Simulation summary

* greenockite (cadmium sulphide), uniaxial strain ∥ [11-20]: -2%: PET-OMAD-S (machine-learned potential) strain-induced change in total energy 1.485 meV atom⁻¹, applied uniaxial stress (σ > 0 for tension) -0.975 GPa
* LaAgCdAs<sub>2</sub> in #156: PET-OMat-S (machine-learned potential) lowest optical phonon frequency at Γ (imaginary shown as negative) 55.95 cm-1
* AgInGeTe<sub>3</sub>S in #1: r2SCAN hole effective mass (harmonic mean over directions) 0.731 mₑ, Hill-averaged shear modulus G<sub>H</sub> 12.93 GPa, Young's modulus (Voigt–Reuss–Hill average) 33.33 GPa, highest zone-center phonon frequency of the computed cell 342.5 cm-1, E<sub>mix</sub> (ref. AgInGeS<sub>4</sub> and AgInGeTe<sub>4</sub>, both I-4) 15.08 meV atom⁻¹, Poisson's ratio ν<sub>H</sub> in the Hill approximation 0.289
* BaIr<sub>2</sub>Cu in #160, -3.6% (0001) biaxial strain: PBEsol near-Fermi-level density of states (DOS, window half-width ≈ 0.2 eV) 0.946 states/eV per atom, average electron speed at the Fermi level 2.913 10⁵ m/s, strain-induced change in total energy 72.03 meV atom⁻¹, mean in-plane stress (negative in compression) -14.98 GPa
* NbW<sub>2</sub>Mo in #225: PET-MAD-S 1.6 (machine-learned potential) polycrystalline P-wave velocity 4.562 km s⁻¹, speed of sound (shear waves, polycrystal) 2.364 km s⁻¹, Debye characteristic temperature from elastic data 310.3 K
* PbO in P42/mnm: SevenNet-0 (machine-learned potential) lowest optical phonon frequency at Γ (imaginary shown as negative) -217.9 cm-1
* KCdSbBrCl5 in P1: SG4 direction-averaged optical dielectric constant 3.342, n<sub>avg</sub> (long-wavelength limit, mean over directions) 1.828
* rhombohedral SnRaF₆ in R-3, #148, at 6 GPa: r2SCAN+D3(BJ) lowest optical phonon frequency at Γ (imaginary shown as negative) 110.3 cm-1, direction-averaged optical dielectric constant 2.463, n<sub>avg</sub> (long-wavelength limit, mean over directions) 1.569, double refraction (n<sub>e</sub> − n<sub>o</sub>) 0.029
* AgCuAl2S4 in I-42m: r2SCAN CBM effective mass 0.25 mₑ
* Na<sub>2</sub>HgF<sub>5</sub> in #123: r2SCAN near-Fermi-level density of states (DOS, window half-width ≈ 0.2 eV) 0.530 states/eV per atom
* AsCu3 in Pm-3m, at 3 GPa: HSE06 lowest optical phonon frequency at Γ (imaginary shown as negative) 126.3 cm-1
* As<sub>2</sub>SSe<sub>2</sub> in #166, -3% (0001) biaxial strain: r2SCAN+D3(BJ) lattice constant a 3.598 Å, c 28.40 Å, calculated density 5.316 g cm⁻³, average nearest-neighbor distance ⟨d<sub>NN</sub>⟩ 2.587 Å, shortest Se nearest-neighbour distance 2.567 Å, longest Se–neighbour distance in the first coordination sphere 2.567 Å
* ordered HfIn<sub>0.5</sub>Al<sub>0.5</sub> in #119: PBEsol compression modulus 112 GPa
* InGa4As4Sb in Imm2: r2SCAN lowest optical phonon frequency at Γ (imaginary shown as negative) 49.64 cm-1, lattice thermal conductivity at 300 K, averaged over x, y and z 18.84 W m-1 K-1, directionally averaged lattice thermal conductivity at 300 K without isotope scattering 19.08 W m-1 K-1
* magnesium metaphosphate in #162: HSE06 calculated min. direct gap 8.747 eV
* AgAlSSe in #6: HSE06+D3(BJ) calculated electronic band gap 1.2 eV